First-principles data

Within DFT-r2SCAN, Rb2KHg3F12 in P-1 is found to have an other spins edge below the valence band top of 0.26 eV and an other spins edge above the conduction band bottom of 0.47 eV.
MgCoMn3O8 in Cm was studied in r2SCAN+U, where its other spins edge below the valence band top equals 0.24 eV and its other spins edge above the conduction band bottom equals 0.74 eV.
Pb2UCl8 in C2/m was studied in r2SCAN+rVV10, where its other spins edge below the valence band top equals 1.58 eV and its other spins edge above the conduction band bottom equals 0.73 eV.
Within DFT-r2SCAN, InMo4S8 in F-43m is found to have an other spins edge below the valence band top of 0.05 eV and an other spins edge above the conduction band bottom of 0.79 eV.
Within r2SCAN+U+rVV10, Co(O2)F2 in P2/c is found to have an other spins edge below the valence band top of 0.00 eV and an other spins edge above the conduction band bottom of 0.01 eV.
SrF3 in Cmcm was studied in DFT-r2SCAN, where its other spins edge below the valence band top equals 0.15 eV and its other spins edge above the conduction band bottom equals 6.99 eV.
Within r2SCAN+rVV10, Rb2MnPu2Se6 in C2/m is found to have an other spins edge below the valence band top of 0.78 eV and an other spins edge above the conduction band bottom of 1.53 eV.
Within DFT-r2SCAN, BaSm2FeS5 in I4/mcm is found to have an other spins edge below the valence band top of 0.66 eV and an other spins edge above the conduction band bottom of 0.31 eV.